According to SevenNet-l3i5 (machine-learned potential), BaHBrCl [Pm] (at 1 GPa) has a cell volume per atom of 27.0 Å^3/atom.

According to PBEsol, CaO2 [Immm] (-1.5% biaxial strain in the (100) plane) has a cell volume per atom of 12.4 Å^3/atom.

According to PBEsol, Ga2GeO4 [Ama2] (+1% biaxial strain in the (010) plane) has a cell volume per atom of 14.7 Å^3/atom.

At the r2SCAN+D3(BJ) level, Mo3S5Te3Zr [P3m1] shows a cell volume per atom of 21.2 Å^3/atom.

According to r2SCAN50+SOC, BiCuNa2 [Cmcm] has a cell volume per atom of 25.7 Å^3/atom.

At the optB88-vdW level, Ca3S4Sb2Te2 [R-3m] shows a cell volume per atom of 26.5 Å^3/atom.

According to rev-vdW-DF2, Cd2Cl2S [P-3m1] has a cell volume per atom of 23.1 Å^3/atom.

At the r²SCAN level, RuCuAl2 [R3m] shows a cell volume per atom of 13.8 Å^3/atom.